Task: estimate the PBEsol result for a Te-on-S substitution (next to 1 Sn and 2 Ti) in a sheet of Hf2Ti2SnS10 (1 of 30 replaced).
Answer: substitution energy 0.9 eV